First-principles data

Zn2Y3InGe2N8 (C2, #5)
functional: PBEsol
conduction-band effective mass: 0.24 m_0

MnGaSn, (001) slab, about 12 Å thick, with In for the outermost Sn
functional: LDA
electron work function: 4.51 eV

WCr2(10-10) (P63/mmc, #194), 12.4 Å film
functional: r2SCAN+rVV10
density of states within about 0.2 eV of the Fermi energy: 1.103 states/eV per atom

Ru2Ni3Cu2 (R3m, #160)
functional: r2SCAN
remark: doubtful
V/N: 11.9 Å³/atom

Sr2Pd4As3 (I-4m2, #119)
functional: r2SCAN
lattice parameter along the a axis: 4.325 Å
lattice parameter c: 20.04 Å

TiNbWCo9 (Amm2, #38), Ir dopant on a Co site (next to 8 Co, 2 Nb and 2 W), 1 in 18
functional: PBEsol
remark: doubtful: it relaxed to a cell whose proportions differ from the given one's by over 8%
substitution energy: -0.27 eV

WMo2ReSe8 (Pm), sheet, 1 layer
functional: r2SCAN+D3(BJ)-ATM
electron work function: 3.89 eV

ordered BaMgSi0.5Ge0.5 (Pmc21, #26)
functional: revM06
calculated band gap: 1.40 eV

silicon phosphide (SiP) (R-3m, #166), two-dimensional structure, 3 layers
functional: HISS
electron affinity (EA): 4.01 eV

ordered Cd0.5Zn0.5Te(110) (Pmc21, #26), 11.5 Å film
functional: HSE06
calculated band gap: 2.22 eV

Sn5SSe4 (I4/mmm), (100) surface, 8.4 Å film
functional: PBEsol
⟨dNN⟩: 2.733 Å
separation of the film's two opposite outermost atomic planes: 7.844 Å
shortest interatomic distance: 2.636 Å

face-centered cubic palladium, substitutional Ta dopant, 3.7% Ta
functional: PBEsol
density of states within about 0.4 eV of the Fermi energy: 1.385 states/eV per atom

CuIn2Se3Cl (P1, #1), neutral In vacancy (site 2 of 2), 35-atom cell, from the pure elements
functional: SevenNet-0 (machine-learned potential)
E_form: 2.20 eV

Sc6Sn2O (Fm-3m, #225)
functional: SOGGA
density of states within about 0.4 eV of the Fermi energy: 1.147 states/eV per atom

CsMg2Hg2As3 (Pmmm, #47)
functional: PET-MAD-S 1.6 (machine-learned potential)
V/N: 27.4 Å³/atom

Ti3InN2 (P63/mmc, #194), neutral In vacancy, 48-atom cell
functional: HSE12
density of states within about 0.4 eV of the Fermi energy: 0.375 states/eV per atom